| crystal | symmetry | theory | remark | result |
|---|---|---|---|---|
| Ti4CuSi4 | No. 12 | DFT (LDA) | - | mean density of states in a window of roughly ±0.2 eV centred on EF 0.511 states/eV per atom |
| Cs2VCl4Br2 | No. 139 | DFT (PBEsol) | without LO-TO splitting | highest Γ-point phonon frequency 323 1/cm |